Computed values

Calculations on Cu3NS4 (space group I-42m) with HSE (remark: doubtful) yield a calculated minimum direct energy gap of 1.173 eV.
Calculations on C2I4O2Pt2 (space group C2/c) with DFT-LDA yield a calculated minimum direct energy gap of 1.553 eV.
Calculations on Al4As3Sb (space group R3m) with HSE yield a calculated minimum direct energy gap of 1.496 eV and a hole eff. mass (directional harmonic avg.) of 0.271 m0.
Calculations on Ti3Si5C8 (space group P3m1) with HSE yield a calculated minimum direct energy gap of 1.899 eV.
Calculations on SrMgSi (space group Pnma) (-1% uniaxial strain parallel to [100]) with HSE yield a calculated minimum direct energy gap of 0.357 eV, an elastic strain energy of 0.823 meV per atom and a tension-positive uniaxial stress of -1.011 GPa.
Calculations on C6H14N8NiO2 (space group P2_1/c) (pressure: 2 GPa) with SCAN yield a calculated minimum direct energy gap of 1.648 eV.
Calculations on La2AlLuO6 (space group Pm) (-1% uniaxial strain parallel to [001]) with HSE06@PBE yield a calculated minimum direct energy gap of 5.162 eV.
Calculations on CaPtO3 (space group Cmcm) ([100], [010] shear strain component = +1.5%) with HSE12 yield a calculated minimum direct energy gap of 3.675 eV.
With DSH+SOC, we obtain for C12H14N2O2Se4 (space group P2_1/c) a calculated minimum direct energy gap of 2.891 eV.
With evGW0@r2SCAN, we obtain for C8H2Cl4O4 (space group C2/m) a calculated minimum direct energy gap of 6.503 eV.
Calculations on Ag2ZnSiSe2Te2 (space group C2) (+2% uniaxial strain along [100], other dimensions held) with HSE yield a calculated minimum direct energy gap of 1.164 eV.
With r2SCAN+D3(BJ), we obtain for Bi3SbSe2Te4 (space group Pm) ((010) plane strained biaxially by +2%, remaining dimensions unchanged) a calculated minimum direct energy gap of 0.540 eV.